Computed values

Task: estimate the HSE06 on r2SCAN geometries result for the APB on (110) in Ga1 N1 [F$\bar{4}$3m] (with an in-plane translation away from the ideal structure) (remark: not checked against measurements).
Answer: planar fault energy 3713 mJ/m²

Task: estimate the DFT (r2SCAN) result for the antiphase boundary on (110) in SiC [F-43m] (after sliding sideways from the ideal structure, under 2% compressive biaxial strain in the plane) (remark: not checked against measurements).
Answer: planar fault energy 2439 mJ/m²

Q: What does PBEsol on r2SCAN geometries give for the coherent twin boundary on (111) in Si [Fd-3m] (with 2×10²⁰ free electrons per cm³) (remark: not checked against measurements)?
A: The planar fault energy is 9.6 mJ/m².